r2SCAN predicts that the (10-10) face of U2Ni3Al (space group P63/mmc) (4.5 Å thick) (remark: doubtful) has a surface energy of 1.7 J/m².
WC predicts that the (100) surface of MgLaCuGa2 (space group I-4m2) (8.5 Å film) (remark: doubtful: it includes the strain energy of another functional's geometry) has a surface energy of 1.2 J/m².
r2SCAN gives the (11-20) face of Cs5AuAs2 (space group R-3m) (6.1 Å thick) a surface energy of 0.2 J/m².
PBEsol gives the (110) face of FeAuSb4 (space group P2/m) (6.3 Å thick) a surface energy of 0.6 J/m².
r2SCAN gives the (110) face of V9Mo (space group C2/m) (8.0 Å thick) a surface energy of 2.9 J/m².
r2SCAN+SOC predicts that the (0001) face of Ti3AsSe3 (space group P63/m) (8.8 Å thick) (remark: doubtful: it includes the strain energy of another functional's geometry) has a surface energy of 1.0 J/m².
PET-OMat-S (machine-learned potential) predicts that the (110) surface of MoPAs (space group C2/m) (5.9 Å film) has a surface energy of 1.2 J/m².
PBEsol predicts that the (11-20) face of InAuSb2 (space group P3m1) (6.4 Å thick) has a surface energy of 0.3 J/m².
PBEsol gives the (11-20) face of Co4NiCu2 (space group R-3m) (4.9 Å thick) a surface energy of 2.6 J/m².
r2SCAN+SOC predicts that the (010) face of Ca2PtAu (space group Amm2) (7.8 Å thick) (remark: doubtful: it includes the strain energy of another functional's geometry) has a surface energy of 0.9 J/m².
PBEsol gives the (10-10) face of Zr2Si (space group P-62m) (6.3 Å thick) a surface energy of 2.2 J/m².
PBEsol predicts that the (100) surface of SrRuSi3 (space group I4mm) (6.3 Å film) has a surface energy of 1.2 J/m².